With r2SCAN, we obtain for the (100) surface of TiRh2Sn [I4/mmm] (4.1 Å film) a vacuum work function of 4.45 eV.

Calculations on a (100)-oriented Ta4Cr surface [I4/m, #87] (thickness t = 3.6 Å) with SCAN+rVV10 yield a DOS near EF (about ±0.2 eV) of 1.014 states/eV per atom, a spin polarisation near the Fermi level of -9.46 % and a largest local magnetic moment (spin contribution) of 3.847 μB.

With r2SCAN, we obtain for Fe substituting for Zn in wurtzite ZnTe [P63mc] (5.56% Fe) a total spin magnetic moment of the cell of 4 μB and a largest local magnetic moment (spin contribution) of 3.433 μB.

With HSE06, we obtain for LaRhGa4SiGe [P4mm, #99] a formation energy from the elements of -0.60 eV per atom.

Calculations on the W_Mo defect in A15 Mo3Ge [Pm-3n, #223] (1 out of 24) with r2SCAN yield a substitutional energy of 0.43 eV.

Calculations on HfTiMoCo [F-43m] with MACE-MPA-0 (machine-learned potential) yield a formation energy from the elements of -0.21 eV per atom.

Calculations on a (10-10)-oriented Nb6CN2 surface [P-31m, #162] (thickness t = 4.6 Å) with PBEsol yield a DOS near EF (about ±0.2 eV) of 0.725 states/eV per atom.

With PBEsol, we obtain for the Cl_Te defect in Sn2STe [Pmc2_1, #26] (1 out of 8) a calculated energy of the lowest unoccupied state relative to the highest occupied state of 0.000 eV.

Calculations on MnFe3Ni [Fmm2, #42] with PBEsol yield a net spin moment of 1.48 μB/atom.

Calculations on Ba2AgCu [P21/m] with r2SCAN yield a DOS near EF (about ±0.2 eV) of 0.740 states/eV per atom.

With r2SCAN, we obtain for a (001)-oriented Co4GaSe8 surface [F-43m, #216] (thickness t = 10.0 Å) a surface formation energy of 0.32 J m-2.

With HISS, we obtain for a (010)-oriented Ba2CaTaO6 surface [C2/m, #12] (thickness t = 5.9 Å) a calculated energy band gap of 0.00 eV.

With r2SCAN, we obtain for the neutral Ge_Ti defect (next to 3 Ge, 3 Si and 2 Ti) in Ti10Ge3Si3 [Amm2, #38] (simulation box of 32 atoms) a DOS near EF (about ±0.4 eV) of 0.672 states/eV per atom.

Calculations on a thin (0001)-oriented layer of Mg3La (thickness ~8 Å, Ca replacing the outermost La atoms) with HSE06 (remark: doubtful) yield a DOS near EF (about ±0.2 eV) of 0.651 states/eV per atom.

Calculations on Ta5Ti3C8 [C222, #21] with r2SCAN+SOC yield a DOS near EF (about ±0.4 eV) of 0.289 states/eV per atom.

Calculations on Hf4TaC3N2 [Cm, #8] with PBEsol yield a DOS near EF (about ±0.4 eV) of 0.245 states/eV per atom.

Calculations on Sr2Y2Au2Se3S3 [Pm, #6] with r2SCAN yield an electron effective mass m* of 0.44 m_0.

With HSEsol, we obtain for Cd substituting for Pd (15-fold site) in CaPd12 [P6/mmm] (8.33% Cd) (remark: doubtful) a DOS near EF (about ±0.4 eV) of 0.714 states/eV per atom.

With PBEsol, we obtain for the neutral Ti_Ge defect (site 2 of 2) in HfTiGe2O8 [Imm2, #44] (24-atom supercell, referenced to the pure elements) an energy of formation of -4.45 eV.

Calculations on Ba2NiPtO6 [P3m1, #156] with PBEsol yield a mean atomic volume of 14.1 Å^3/atom.

With LDA, we obtain for the (010) surface of In5Se [Cm] (3.8 Å film) (remark: doubtful: the cells may differ in a second way, such as a distortion that only some of them made, so their differences needn't come from the stated change) a DOS near EF (about ±0.2 eV) of 0.620 states/eV per atom.

With r2SCAN, we obtain for SnPbGe4Si10 [Amm2] an onset energy of strong light absorption (abs. coeff. 10/μm) of 2.032 eV, a R(589 nm) of 43.88 %, a real refractive index (589 nm) of 4.849, an imaginary part of the refractive index at 589 nm of 0.596, a real refractive index (193 nm) of 0.936 and an imaginary part of the refractive index at 193 nm of 2.586.

Calculations on the In_Pd defect (4-fold site) in Sr2PtPd3Si4 [C222, #21] (1 out of 9) with PET-OMat-S (machine-learned potential) yield a substitutional energy of 1.48 eV.

Calculations on a (010)-oriented Cd2Hg2ZnS5 surface [Cm, #8] (thickness t = 4.1 Å) with r2SCAN yield an ionisation energy of 6.03 eV.

With HISS, we obtain for Tl substituting for In in La3InO [R-3m] (1 in 7) a DOS near EF (about ±0.4 eV) of 0.522 states/eV per atom.

With MACE-MPA-0 (machine-learned potential), we obtain for a neutral N vacancy (site 2 of 6) in W5MoN6 [P3m1] (48-atom cell, from the pure elements) an energy of formation of 1.97 eV.

With r2SCAN+SOC, we obtain for a neutral B interstitial in Ca3Mg2Ag [C2/m] (36-atom cell) a DOS near EF (about ±0.4 eV) of 0.683 states/eV per atom.

With PBEsol, we obtain for tetragonal ruthenium sesquisilicide [P-4c2, #116] a formation energy from the elements of -0.65 eV per atom.

With PBEsol, we obtain for the neutral Vac_Hf defect in a sheet of Hf2TaSe6 (simulation box of 27 atoms) (remark: doubtful) a vacuum work function of 5.54 eV.

Calculations on In4Al2AsSb5 [C2, #5] with r2SCAN yield an electron effective mass m* of 0.04 m_0.

Calculations on a neutral Pd vacancy (10-fold site) in BaPt4Pd8 [C2/m] (26-atom cell) with r2SCAN+SOC yield a DOS near EF (about ±0.4 eV) of 1.110 states/eV per atom.

With r2SCAN, we obtain for the Ga_B defect (site 1 of 3) in Nb2B3 [C2/c, #15] (1 out of 30) a substitutional energy of 3.31 eV.